a Si vacancy near the interface of HfO2/SiO2 on Si0.75Ge0.25(001) strained to Si (7.3 Å into the Si0.75Ge0.25 from interface 1, the upper (001) face of Si0.75Ge0.25 against SiO2, at a site bonded to 2 Ge + 2 Si) was studied in HISS (remark: one site in one model; shallow levels aren't counted; a nearby site is lower; a lower state of another sort isn't counted; a charge may be bound only by the small cell), where its preferred charge state in the p-type limit (Fermi level at the Si₀.₇₅Ge₀.₂₅ VBM) equals 1 e and its equilibrium charge state with EF at the conduction band edge of Si₀.₇₅Ge₀.₂₅ equals -4 e. Within HSE06, interstitial H at the interface between SiO₂ and Si₀.₇₅Ge₀.₂₅(001) strained to the Si lattice (1.0 Å into the Si0.75Ge0.25 from interface 2, bonded to 1 O at charge +1, bonded to 1 Si at charge -1) (remark: one site in one model; shallow levels aren't counted; its depth differs with its charge) is found to have a preferred charge state in the p-type limit (Fermi level at the Si₀.₇₅Ge₀.₂₅ VBM) of 1 e and an equilibrium charge state with EF at the conduction band edge of Si₀.₇₅Ge₀.₂₅ of -1 e.